PbPtH2F8 [C2/m] | r2SCAN+rVV10 | ΔE_hull 77 meV per atom | atomisation energy per atom 3.58 eV/atom | D_calc 6.07 g/cm³ | heat of formation with spin-orbit effects included -1.814 eV/atom